aqueous cleavage of the Si-O bond of Si(OH)2(O⁻)-OSiH3 (a cluster model of SiO2 in an alkali) by HF2⁻, 3 additional explicit water molecules, 1 M etchant, associative mechanism | PBE0-D3(BJ)/SMD//B3LYP-D4 (remark: this method missed its lab check; continuum solvation is poor at so high a charge) | Gibbs free energy barrier at 25 °C (largest rise from the reactants or any preceding minimum): 63.9 kJ/mol | log10 of the per-bond transition state theory rate in s⁻¹ at 25 °C in 1 M etchant: 1.6
the gas-phase reaction AlH2I → AlHI + H | PBE0-D3(BJ) (remark: not checked against measurements) | ΔH<sub>diss</sub>(298 K) of the bond: 323.6 kJ/mol | entropy of reaction, ΔS<sub>rxn</sub> (T = 298 K, P = 1 bar): 120 J/(mol K)